Computed values

Task: estimate the PET-OMat-S (machine-learned potential) result for PdZn2Al in P63/mmc.
Answer: elastic constant C44 29.42 GPa, VRH Poisson's ratio 0.317, longitudinal wave velocity of the polycrystalline aggregate 4.835 km s⁻¹, transverse sound velocity vt of the polycrystalline aggregate 2.502 km s⁻¹ and θD^el 332.3 K

Q: What does MACE-MPA-0 (machine-learned potential) give for Ca4ZnSe5 in R-3m?
A: The elastic constant C44 is 23.16 GPa, the VRH Poisson's ratio is 0.371, the longitudinal wave velocity of the polycrystalline aggregate is 4.102 km s⁻¹, the transverse sound velocity vt of the polycrystalline aggregate is 1.855 km s⁻¹ and the θD^el is 212.6 K.